Calculated properties

Formula	Case	Theory	Remark	Result
Si(001)-2×1 surface with a single subsurface As atom beneath the reactive site, otherwise clean	reaction H* + H* → H2(g) (recombinative desorption) at the two atoms of one dimer (Si-H and Si-H), surface cell area 2.36 nm²	r²SCAN+rVV10	-	H-H distance at the transition state (a bond that the reaction forms) 0.97 Å; Si-H distance at the transition state (a bond that the reaction breaks, shorter of two) 1.68 Å; Si-H distance at the transition state (a bond that the reaction breaks, longer of two) 2.09 Å; lower bound on the transition state's imaginary frequency 889 cm-1
gas-phase reaction SnCl3(OCH2CF3) → SnCl3 + OCH2CF3	-	a collision-limit estimate on r²SCAN-D4//PBE0-D3(BJ)	not checked against measurements	log10 of an upper bound on the high-pressure rate constant in s⁻¹ (200 °C) -11.2; log10 of an upper bound on the high-pressure rate constant in s⁻¹ (300 °C) -5.7; log10 of an upper bound on the high-pressure rate constant in s⁻¹ (400 °C) -1.9
β-Si₃N₄(0001) with 6.0 OH/nm² and 6.0 NH/nm²	reaction RuCpEt(CO)2 → Ru(C5H5)Et(CO)* + CO (RuCpEt(CO)2 = dicarbonyl(cyclopentadienyl)(ethyl)ruthenium), supercell area 1.50 nm², p_gas = 10 Pa	transition-state theory on HSE06-D3(BJ)//r²SCAN+rVV10	r2SCAN+rVV10 missed its lab check on sticking probabilities; the slab has a lower form; with estimated vibrations	log10 of the net rate per site in s⁻¹, ignoring competing reactions (150 °C) -18.7; log10 of the net rate per site in s⁻¹, ignoring competing reactions (250 °C) -15.4; log10 of the net rate per site in s⁻¹, ignoring competing reactions (350 °C) -13.1; log10 of the net rate per site in s⁻¹, ignoring competing reactions (450 °C) -11.4
baddeleyite-type hafnium oxide	N–H defect pair (N_O–Hᵢ), charge -1, spin 1/2, on the O site with 3 Hf at a mean 2.08 Å, about C1 symmetry, nucleus: Hf with 7 O at 2.02 to 2.26 Å, 3.31 Å from the atom with the most spin	HSE06	this charge is never the stable one	net spin on the atom (in its Voronoi cell) 0.074 electrons; net p spin on the atom (in its PAW sphere) 0.001 electrons; net d spin on the atom (in its PAW sphere) 0.062 electrons
InGaZnO₄ (amorphous, low density, 5.53 g/cm³)	Zn atom (bonded to 4 O; 3.43 Å from the defect) at an O vacancy holding two H (charge 0; as two H on metals; the missing O was bonded to 1 In and 2 Ga; nearest metals Ga at 1.6 Å, In at 2.2 Å, Ga at 2.5 Å, Zn at 2.9 Å and Ga at 3.6 Å)	HSE06 on r²SCAN geometries	such values missed their lab check; a learned potential made the glass	quadrupole coupling C_Q of ⁶⁷Zn 14.8 MHz
CH₃CH₂CH₃ adsorbate on Ni-terminated δ-Ni₂Si(100) (lattice axes b < a < c)	-	optB88-vdW//rev-vdW-DF2	the same calculation in rev-vdW-DF2 missed its lab check	adsorption energy (negative if bound) -0.58 eV; formation energy (against CH4(g) and H2(g)) 0.76 eV
SiF-precovered Ru(0001) (7.9 SiF per nm²) with adsorbed RuF	1.02 nm² surface supercell	rev-vdW-DF2	the layer rearranges into a lower form than its reference; the search may have missed a lower arrangement of the layer	net Bader charge on the adsorbate -0.68 e; work function change on adsorption 0.31 eV; highest harmonic wavenumber of the adsorbate 589 cm-1
substrate-free film of 12 cation planes cut parallel to (100) from a halite-type MgO crystal (Fm-3m)	zero adsorbate coverage	r²SCAN+rVV10	not checked against measurements	mean bond length of O bound to 5 cations (at the surface) 2.10 Å; mean Bader charge of O bound to 5 cations (at the surface) -1.68 e
amorphous SiO₂ surface bearing 4.1 OH groups per nm²	tetrakis(dimethylamido)hafnium adsorbed on a full inhibitor layer of methanesulfonic acid (bound by MeSO3H + OH* → CH3SO3* + H2O; 3.4 per nm²), 1.45 nm² surface unit cell	transition-state theory on HSE06-D3(BJ)//r²SCAN+rVV10	not checked against measurements; one patch of a glass that a learned potential made; the adsorbed precursor has a lower state, perhaps behind a barrier; the slab has a lower form; with estimated vibrations	log10 of the rate constant of molecular desorption in s⁻¹ (150 °C) 12.8
adsorbed HCHO on Si-terminated NbSi₂(101̄2)	-	rev-vdW-DF2	this method missed its lab check; the surface itself rearranges	adsorption energy (negative if bound) -1.91 eV; formation energy (against CH4(g), H2O(g) and H2(g)) 0.42 eV
HBr adsorbed on a-Si₂N₂O (1.7 NH₂ nm⁻², 3.4 OH nm⁻², 3.4 NH nm⁻²)	molecular adsorption, coverage 0.85 nm⁻²	r²SCAN+rVV10	one small patch, and a learned potential made the glass; the surface is metastable, as it has a lower form; at best metastable, as a reacted form is lower in r2SCAN+rVV10	shortest hydrogen bond (Br-H···O, from the adsorbate's H to the acceptor) 1.59 Å; largest change in Br-H bond length on adsorption 0.077 Å
the gas-phase reaction NbF4(NiPr2) → NbF4 + NiPr2	-	PBE0-D3(BJ)	not checked against measurements	bond dissociation enthalpy at 298 K 292.3 kJ/mol; reaction entropy at 298 K and 1 bar 198 J/(mol K)